{"formula": "(0001) surface of graphite", "case": "one impact of a neutral 14 eV Ar atom, target at 0 K, bombarded at 45° to the normal, line of incidence 1.90 and 0.92 Å from two C atoms in the top surface plane", "xc": "r²SCAN molecular dynamics", "remark": "not checked against measurements; one trajectory, not a mean", "number of target bonds broken and not re-formed": 0.00}
{"formula": "Cl-covered Ru(0001) (4.0 Cl atoms per nm² on the terrace)", "case": "etch step *RuCl2 + *Cl → RuCl3(g) (the Ru is an adatom, and takes Cl from the terrace), lateral cell area of 1.01 nm²", "xc": "r²SCAN+rVV10", "remark": "a structure isn't fully relaxed; other bonds change too", "Ru-Cl separation at the saddle point (bond formed in the reaction) [angstrom]": 2.57, "Ru-Cl distance at the transition state, a bond that the reaction breaks, shorter of two [angstrom]": 3.93, "Ru-Cl interatomic distance at the saddle point, longer of two bonds the reaction breaks [angstrom]": 4.39, "lower bound on the imaginary frequency of the first-order saddle point [cm^-1]": 51}
{"formula": "bare Si(100), with buckled dimers (p(2×2))", "case": "one impact of a neutral 15 eV Ar atom, incident along the normal, aimed at a point 0.1 Å from the highest Si atom, on a line that passes 0.10 Å from Si at the top and 1.82 Å from Si 1.4 Å below the top, slab at 0 K, at the moment of the greatest force on the projectile", "xc": "r²SCAN molecular dynamics", "remark": "one trajectory, not a mean", "force on the incident particle [eV/Å]": 18.0, "nearest-neighbour projectile–Si separation dNN [angstrom]": 1.69, "instantaneous penetration depth of the projectile from the topmost host atom (negative above it) [angstrom]": -1.35, "kinetic energy E_kin of the bombarding particle [eV]": 5.50}
{"formula": "amorphous InGaZnO_x (In/Ga/Zn molar ratio 3/2/1)", "case": "In atom (bonded to 5 O; to 6 O without the defect; 2.29 Å from the defect) at an O vacancy holding one H (charge -1; as H on metal; the missing O was bonded to 3 In and 1 Ga; nearest metals Ga at 1.6 Å, In at 1.7 Å, In at 2.3 Å, In at 2.5 Å and Ga at 3.7 Å)", "xc": "HSE06 on r²SCAN geometries", "remark": "such values missed their lab check, which had only other elements; a learned potential made the glass; it may ionize in a larger cell; metals trap two of the electrons, and in HSE06 such forms are almost never as stable as charge +1", "¹¹⁵In NMR quadrupolar coupling parameter C_Q [MHz]": -224}